DFT results

Calculations on H adatom on Mo(110) precovered with 5.3 Br atoms per nm² (1.12 nm² cell) with rev-vdW-DF2 yield a closest H(ads)–Mo(surf) contact of 1.88 Å.